DFT results

single-layer PtSe<sub>2</sub> stacked on polar single-layer CuGaP<sub>2</sub>Se<sub>6</sub> (polar dipole away from PtSe<sub>2</sub> → toward PtSe<sub>2</sub>, √3×√3 on 1×1 rotated 30°, polar layer strained) was studied in r²SCAN+rVV10 (remark: not checked against measurements), where its area-normalized energy change equals -1.54 meV/Å^2, its change in electrostatic potential difference (top vacuum minus bottom vacuum) equals 0.738 V, its Δ[E<sub>VBM</sub>(PtSe<sub>2</sub>) − E<sub>VBM</sub>(polar layer)] equals -0.265 eV, its ΔCBO (PtSe<sub>2</sub> CBM − polar-layer CBM) equals -0.489 eV and its change in the mean on-site electrostatic potential of PtSe<sub>2</sub> referenced to that of the polar layer equals 0.393 V.